DFT results

crystal  case  functional  Ru-Al bond length (min) [Å]  maximum bond distance r_max(Ru–Al) [Å]  shortest Ru–Ru bond length [Å]  longest Ru–Ru bond length [Å]  Ru(surface)-C(adsorbate) bond distance [Å]  Ru(surface)-Al(adsorbate) bond distance [Å]
bare RuAl(110)  surface Ru atom (bonded to 6 Al and 4 Ru, and to C and Al of the adsorbate; 0.2 Å above the adsorbate-free surface's top heavy atom; one of 2 alike) beside intact adsorbed AlMe3, coverage 1.00 per nm²  r2SCAN+rVV10  2.57  2.70  2.93  3.11  2.33  2.51